Computed values

wurtzite zinc oxide, O-site N adjacent to O-site N, charge +1, spin 1/2, about C1 symmetry, nucleus: Zn with 3 O at 1.95 to 2.00 Å and 1 Zn at 2.57 Å, 5.25 Å from the atom with the most spin by HSE06 hybrid DFT (remark: this charge is never the stable one) -> C$_{Q}$(⁶⁷Zn) 12.5 MHz, electric field gradient asymmetry parameter 0.62, Voronoi spin population of the atom 0.021 electrons, PAW-sphere s spin population of the atom 0.007 electrons, l = 1 component of the spin population in the atom's PAW sphere 0.005 electrons
c-silicon, Zn substitutional adjacent to interstitial Fe, charge -1, spin 3/2, about C3v symmetry, nucleus: Zn with 4 Si at 2.29 to 2.42 Å and 1 Fe at 2.46 Å, part of the defect, 2.46 Å from the atom with the most spin by HSE06 hybrid DFT -> C$_{Q}$(⁶⁷Zn) -22.9 MHz, electric field gradient asymmetry parameter 0.00, Voronoi spin population of the atom 0.032 electrons, PAW-sphere s spin population of the atom -0.002 electrons, l = 1 component of the spin population in the atom's PAW sphere 0.012 electrons, d-projected spin magnetization within the atom's PAW sphere 0.002 electrons